Calculated properties

Calculations on Sn on Ga's site near the interface of amorphous Al2O3 on amorphous InGa3Zn2O8 (0.7 Å into the amorphous InGa3Zn2O8 from interface 1, at a site bonded to 4 O) with TASK (remark: one site in one model; shallow levels aren't counted; includes a wider rearrangement of the stack) yield an energetically favored charge state with the Fermi level at the top of the valence band of amorphous InGa3Zn2O8 of 1 e and a q(EF = E_CBM), a-InGa3Zn2O8 of -1 e.